Computed values

amorphous oxide of Ga and Zn in the atomic ratio 1:1, Ga atom (bonded to 5 O; 3.26 Å from the defect) at interstitial H (charge -1; as H on metal; nearest metals Zn at 1.7 Å, Zn at 1.7 Å, Zn at 3.2 Å, Ga at 3.3 Å and Ga at 3.3 Å)
functional: LAK on r2SCAN geometries
remark: such values missed their lab check; a learned potential made the glass; usually not the lowest form at this charge
quadrupole coupling C_Q of ⁷¹Ga: -13.7 MHz

amorphous oxide of In and Ga in the atomic ratio 1:2, Ga atom (bonded to 4 O; 3.28 Å from the defect) at interstitial H (charge -1; as a hydroxyl; nearest metals Ga at 2.4 Å, Ga at 2.5 Å, Ga at 2.8 Å, In at 2.9 Å and In at 3.2 Å)
functional: LAK on r2SCAN geometries
remark: such values missed their lab check; a learned potential made the glass; metals trap two of the electrons, and in HSE06 such forms are almost never as stable as charge +1; includes a lasting rearrangement of the glass
quadrupole coupling C_Q of ⁷¹Ga: 34.4 MHz

amorphous Ga-Zn oxide (Ga:Zn = 5:1), Ga atom (bonded to 4 O; 3.90 Å from the defect) at interstitial H (charge -1; as H on metal; nearest metals Ga at 1.7 Å, Ga at 1.8 Å, Ga at 2.8 Å, Ga at 3.0 Å and Ga at 3.6 Å)
functional: DFT (r2SCAN)
remark: such values missed their lab check; a learned potential made the glass; usually not the lowest form at this charge; includes a lasting rearrangement of the glass
quadrupole coupling C_Q of ⁷¹Ga: 25.6 MHz
field-gradient asymmetry η: 0.14

amorphous oxide of In and Ga in the atomic ratio 1:5, Ga atom (bonded to 4 O at 1.81 to 1.86 Å), pristine structure from quench run 5
functional: LAK on r2SCAN geometries
remark: such values missed their lab check; a learned potential made the glass; the sign means little, as η is near 1
quadrupole coupling C_Q of ⁷¹Ga: -20.4 MHz

amorphous Ga-Zn oxide (Ga:Zn = 1:2), Ga atom (bonded to 4 O; to 5 O without the defect; 2.18 Å from the defect) at an O vacancy with one H 2.1 Å away (charge +1; as H on metal; the missing O was bonded to 3 Ga; the metals nearest to the vacant site are Ga at 1.9 Å, Ga at 2.2 Å, Ga at 2.4 Å, Zn at 2.6 Å and Zn at 2.7 Å)
functional: HSE06 on r2SCAN geometries
remark: such values missed their lab check; a learned potential made the glass
quadrupole coupling C_Q of ⁷¹Ga: -13.0 MHz

a-Ga2O3, Ga atom (bonded to 4 O; 3.15 Å from the defect) at an O vacancy (charge +2; the missing O was bonded to 2 Ga; nearest metals Ga at 2.5 Å, Ga at 2.9 Å, Ga at 3.2 Å, Ga at 3.4 Å and Ga at 3.6 Å)
functional: HSE06 on r2SCAN geometries
remark: such values missed their lab check; a learned potential made the glass; includes a lasting rearrangement of the glass
quadrupole coupling C_Q of ⁷¹Ga: 25.7 MHz

amorphous 1:4:1 indium-gallium-zinc oxide, Ga atom (bonded to 5 O; 3.66 Å from the defect) at an O vacancy holding two H (charge 0; as two H on metals; the missing O was bonded to 3 Ga; nearest metals Ga at 2.1 Å, Ga at 2.3 Å, Ga at 2.9 Å, Zn at 3.0 Å and Ga at 3.2 Å)
functional: LAK on r2SCAN geometries
remark: such values missed their lab check; a learned potential made the glass; includes a lasting rearrangement of the glass
quadrupole coupling C_Q of ⁷¹Ga: -11.7 MHz

amorphous In-Ga oxide (In:Ga = 1:1), Ga atom (bonded to 4 O; 3.89 Å from the defect) at interstitial H (charge -1; as a hydroxyl; nearest metals Ga at 2.4 Å, In at 2.7 Å, In at 2.8 Å, Ga at 3.0 Å and Ga at 3.1 Å)
functional: LAK on r2SCAN geometries
remark: such values missed their lab check; a learned potential made the glass; it may ionize in a larger cell; metals trap two of the electrons, and in HSE06 such forms are almost never as stable as charge +1
quadrupole coupling C_Q of ⁷¹Ga: -20.5 MHz

amorphous oxide of Ga and Zn in the atomic ratio 2:1, Ga atom (bonded to 5 O; 2.48 Å from the defect) at an O vacancy holding two H (charge +2; as one H on metal and a hydroxyl; the missing O was bonded to 2 Ga and 1 Zn; nearest metals Zn at 1.7 Å, Ga at 1.8 Å, Ga at 3.1 Å, Ga at 3.3 Å and Ga at 3.3 Å)
functional: DFT (r2SCAN)
remark: such values missed their lab check; a learned potential made the glass; includes a lasting rearrangement of the glass
quadrupole coupling C_Q of ⁷¹Ga: 18.5 MHz
field-gradient asymmetry η: 0.34

amorphous oxide of In and Ga in the atomic ratio 2:1, Ga atom (bonded to 4 O; to 5 O without the defect; 3.04 Å from the defect) at interstitial H (charge +1; as a hydroxyl; nearest metals In at 2.3 Å, In at 2.6 Å, In at 2.7 Å, In at 2.7 Å and Ga at 3.0 Å)
functional: HSE06 on r2SCAN geometries
remark: such values missed their lab check; a learned potential made the glass
quadrupole coupling C_Q of ⁷¹Ga: 19.9 MHz

amorphous In-Ga-Zn oxide (In:Ga:Zn = 2:1:3), Ga atom (bonded to 4 O; 3.67 Å from the defect) at an O vacancy holding one H (charge +1; as H on metal; the missing O was bonded to 1 In, 1 Ga and 1 Zn; nearest metals Zn at 1.9 Å, In at 2.2 Å, In at 3.0 Å, Zn at 3.1 Å and Zn at 3.1 Å)
functional: LAK on r2SCAN geometries
remark: such values missed their lab check; a learned potential made the glass; includes a lasting rearrangement of the glass; the sign means little, as η is near 1
quadrupole coupling C_Q of ⁷¹Ga: 22.2 MHz

amorphous In-Ga-Zn oxide (In:Ga:Zn = 2:3:1), Ga atom (with a share of the trapped electrons; neighbours O at 1.86, 1.88 and 1.94 Å; nearest metal In at 3.07 Å; 1.67 Å from the defect) at an O vacancy (charge 0; the missing O was bonded to 2 In and 2 Ga; nearest metals Ga at 1.7 Å, In at 1.9 Å, Ga at 2.6 Å, In at 2.7 Å and Ga at 3.6 Å)
functional: HSE06 on r2SCAN geometries
remark: such values missed their lab check; a learned potential made the glass
quadrupole coupling C_Q of ⁷¹Ga: -8.1 MHz
field-gradient asymmetry η: 0.78

amorphous 3:2:1 indium-gallium-zinc oxide, Ga atom (bonded to 4 O; 3.46 Å from the defect) at interstitial H (charge -1; as H on metal; nearest metals In at 1.8 Å, Zn at 2.1 Å, Ga at 2.7 Å, Zn at 3.1 Å and Ga at 3.5 Å)
functional: DFT (r2SCAN)
remark: such values missed their lab check; a learned potential made the glass; usually not the lowest form at this charge
quadrupole coupling C_Q of ⁷¹Ga: 11.1 MHz
field-gradient asymmetry η: 0.55

amorphous oxide of Ga and Zn in the atomic ratio 1:5, Ga atom (bonded to 4 O at 1.82 to 1.92 Å), pristine structure from quench run 5
functional: r2SCAN with semicore states
remark: such values missed their lab check; a learned potential made the glass
quadrupole coupling C_Q of ⁷¹Ga: -23.6 MHz

amorphous 1:2:1 indium-gallium-zinc oxide, Ga atom (bonded to 5 O; 3.43 Å from the defect) at interstitial H (charge -1; as H on metal; nearest metals Ga at 1.5 Å, Ga at 2.6 Å, Ga at 2.8 Å, Ga at 3.4 Å and Zn at 3.4 Å)
functional: HSE06 on r2SCAN geometries
remark: such values missed their lab check; a learned potential made the glass; usually not the lowest form at this charge; includes a lasting rearrangement of the glass
quadrupole coupling C_Q of ⁷¹Ga: 9.9 MHz